Task: estimate the r2SCAN result for Ho<sub>2</sub>AlSi<sub>2</sub> [Immm].
Answer: average Bader charge of Ho 1.41 e, average Bader charge of Al 0.79 e and average Bader charge of Si -1.80 e

Q: What does r2SCAN+rVV10 give for Ca<sub>2</sub>CdCl<sub>6</sub> [C2/m]?
A: The average Bader charge of Ca is 1.59 e, the average Bader charge of Cd is 1.22 e and the average Bader charge of Cl is -0.73 e.

Task: estimate the r2SCAN result for NdCoSb3 [Pbcm].
Answer: average Bader charge of Nd 1.51 e, average Bader charge of Co -0.23 e and average Bader charge of Sb -0.43 e

Task: estimate the r2SCAN result for Nb3SiN [Cmcm].
Answer: average Bader charge of Nb 1.03 e, average Bader charge of Si -1.36 e and average Bader charge of N -1.74 e

Task: estimate the r2SCAN result for Ba<sub>2</sub>CaBiO<sub>6</sub> [Fm-3m].
Answer: average Bader charge of Ba 1.61 e, average Bader charge of Ca 1.57 e, average Bader charge of Bi 2.62 e and average Bader charge of O -1.23 e

Q: What does r2SCAN give for Hf5CoZn4 [P4/mmm]?
A: The average Bader charge of Hf is 1.13 e, the average Bader charge of Co is -1.32 e and the average Bader charge of Zn is -1.09 e.

Q: What does r2SCAN give for LaRh<sub>2</sub>GaSi [I4mm]?
A: The average Bader charge of La is 1.59 e, the average Bader charge of Rh is -0.94 e, the average Bader charge of Ga is 0.02 e and the average Bader charge of Si is 0.28 e.

Task: estimate the r2SCAN result for ZrIr<sub>5</sub>P [P4/mmm].
Answer: average Bader charge of Zr 1.88 e, average Bader charge of Ir -0.40 e and average Bader charge of P 0.11 e

Q: What does r2SCAN give for CaFeAl4 [Pmma]?
A: The average Bader charge of Ca is 1.30 e, the average Bader charge of Fe is -3.97 e and the average Bader charge of Al is 0.67 e.

Task: estimate the r2SCAN result for AcAg(SeO<sub>4</sub>)<sub>2</sub> [P-1].
Answer: average Bader charge of Ag 0.80 e, average Bader charge of Ac 2.45 e, average Bader charge of Se 2.95 e and average Bader charge of O -1.14 e

Task: estimate the r2SCAN+rVV10 result for C<sub>12</sub>H<sub>12</sub>ClNO<sub>3</sub> [P-1].
Answer: average Bader charge of C 0.33 e, average Bader charge of H 0.10 e, average Bader charge of O -1.20 e, average Bader charge of N -1.32 e and average Bader charge of Cl -0.24 e

Task: estimate the r2SCAN result for Ca<sub>2</sub>RhAu<sub>3</sub>Ga<sub>4</sub> [P-4m2].
Answer: average Bader charge of Ca 1.45 e, average Bader charge of Rh -0.62 e, average Bader charge of Au -1.19 e and average Bader charge of Ga 0.32 e

Task: estimate the r2SCAN result for Ca3Rh3Zn8 [Immm].
Answer: average Bader charge of Ca 1.38 e, average Bader charge of Rh -0.89 e and average Bader charge of Zn -0.18 e

Task: estimate the r2SCAN result for Hf4VRu5 [P4/mmm].
Answer: average Bader charge of Hf 1.57 e, average Bader charge of V 1.07 e and average Bader charge of Ru -1.47 e

Task: estimate the r2SCAN result for FePd2Pt3 [Cmmm].
Answer: average Bader charge of Fe 0.98 e, average Bader charge of Pd 0.06 e and average Bader charge of Pt -0.37 e

Q: What does r2SCAN give for V<sub>6</sub>Mo<sub>5</sub>Mn [Immm]?
A: The average Bader charge of V is 0.64 e, the average Bader charge of Mo is -0.68 e and the average Bader charge of Mn is -0.45 e.

Task: estimate the r2SCAN result for MgZr<sub>2</sub> [I4/mmm].
Answer: average Bader charge of Mg 1.02 e and average Bader charge of Zr -0.45 e

Task: estimate the r2SCAN+rVV10 result for SnSiSe<sub>3</sub> [P-31m].
Answer: average Bader charge of Sn 1.05 e, average Bader charge of Si 1.66 e and average Bader charge of Se -0.91 e

Task: estimate the r2SCAN result for PbHg<sub>2</sub>TeO<sub>6</sub> [R-3].
Answer: average Bader charge of Pb 1.51 e, average Bader charge of Hg 1.06 e, average Bader charge of Te 3.38 e and average Bader charge of O -1.17 e

Task: estimate the r2SCAN+rVV10 result for AgSb2TeSe3 [R-3m].
Answer: average Bader charge of Ag 0.33 e, average Bader charge of Sb 0.97 e, average Bader charge of Te -0.30 e and average Bader charge of Se -0.65 e

Task: estimate the r2SCAN+rVV10 result for AsBrHg2 [#51].
Answer: average Bader charge of Hg 0.31 e, average Bader charge of As -0.07 e and average Bader charge of Br -0.56 e

Q: What does r2SCAN+U+rVV10 give for C<sub>10</sub>H<sub>22</sub>MnN<sub>4</sub>O<sub>16</sub>P<sub>4</sub> [P-1]?
A: The average Bader charge of N is -1.35 e, the average Bader charge of H is 0.41 e, the average Bader charge of Mn is 1.63 e, the average Bader charge of C is 0.34 e, the average Bader charge of P is 3.61 e and the average Bader charge of O is -1.44 e.

Q: What does r2SCAN+U give for Cl9Cs3Li2U [#164]?
A: The average Bader charge of Cs is 0.88 e, the average Bader charge of Li is 0.91 e, the average Bader charge of U is 2.41 e and the average Bader charge of Cl is -0.76 e.

Q: What does r2SCAN give for MgSc2F8 [C2/m]?
A: The average Bader charge of Mg is 1.80 e, the average Bader charge of Sc is 2.27 e and the average Bader charge of F is -0.79 e.